Computed values

With r²SCAN, we obtain for orthorhombic Ru<sub>2</sub>LaGeC (Cmcm) a bulk modulus of 164 GPa. With r²SCAN+U, we obtain for triclinic VCoO<sub>3</sub> (P-1) a bulk modulus of 186 GPa. Calculations on YRa2O3Cl (P4/nmm) with r²SCAN shifted to the HSE06 gap yield a refractive index at 589 nm (across c) of 1.92 and a refractive index at 589 nm (along c) of 1.94. With r²SCAN+rVV10, we obtain for Ba2MgS2Br2 (I4/mmm) a mean electron mass of 0.78 electron masses. Calculations on monoclinic Zr<sub>6</sub>Sb<sub>2</sub>N (C2/m) with r²SCAN yield an elastic constant (C11) of 195 GPa, an elastic constant (C12) of 84.0 GPa, an elastic constant (C13) of 101 GPa, an elastic constant (C22) of 198 GPa, an elastic constant (C23) of 98.5 GPa and an elastic constant (C33) of 199 GPa. With r²SCAN, we obtain for Ti5Rh (Cmmm) a plasma frequency of 2.70 eV, a rms Fermi velocity of 2.24 ×10⁵ m/s, a resistivity times mean free path of 17.0 ×10⁻¹⁶ Ω m², a lowest plasma frequency of 2.52 eV, a highest plasma frequency of 2.99 eV and a resistivity times mean free path along best axis of 14.1 ×10⁻¹⁶ Ω m². With r²SCAN+rVV10, we obtain for trigonal PbCs<sub>2</sub>As<sub>2</sub>S<sub>6</sub> (P-3m1) a wavelength (dip in reflectance) of 470 nm and a reflectance (dip in reflectance) of 16 %. Calculations on tetragonal Sn<sub>2</sub>KBr<sub>5</sub> (I4/mcm) with HSE yield a calculated least direct gap of 3.15 eV, a calculated band gap with spin-orbit coupling of 2.91 eV and a calculated least direct gap with spin-orbit coupling of 3.08 eV. Calculations on rhombohedral AlAg<sub>2</sub>Ca (R-3m) with r²SCAN yield a reflectance (450 nm) of 52 %, a reflectance (550 nm) of 62 %, a reflectance (633 nm) of 72 % and a reflectance (650 nm) of 74 %. With r²SCAN, we obtain for hexagonal GaCd<sub>2</sub>Mg<sub>6</sub> (P-62m) a resistivity times mean free path along worst axis of 15.7 ×10⁻¹⁶ Ω m². Calculations on YbO(OH) (P21/m) with r²SCAN yield a hole mass (along a) of 2.5 m_e and a hole mass (along b) of 3.5 m_e. Calculations on tetragonal Ir<sub>3</sub>TcNp<sub>2</sub>P<sub>4</sub> (P-4m2) with r²SCAN yield a net moment of 0.00 μB per atom.